formula  symmetry  case  method  net spin moment of the cell [μB]  largest spin moment on one atom [μB]
CaCdI$_4$  C2/m  point defect Se$_\text{I}$ (next to 1 Ca and 2 Cd), 1 in 24  rVV10  1  0.466